DFT results

At the PBEsol+D3(BJ) level, RbSb2 (No. 227) (remark: doubtful: it includes the strain energy of another functional's geometry) shows a formation energy from the elements of -0.28 eV per atom.